Computed values

trigonal ZnHg5Se5Te (P3), +2% (0001) biaxial strain
functional: PBEsol
volume: 29.3 Å³/atom

hexagonal LiICl2 (P63/mmc)
functional: N12-SX
theoretical band gap: 2.15 eV